First-principles data

Pd8Al, (001) film, about 8 Å thick | r²SCAN | density of states within about 0.2 eV of the Fermi level 1.111 states/eV per atom
Sr3Ti2SnO9 (space group P-3m1, #164), neutral V_O (next to 2 Ti), 30-atom cell, chemical potentials of the pure elements | revTPSS (remark: doubtful: it includes the strain energy of another functional's geometry) | defect formation energy 5.9 eV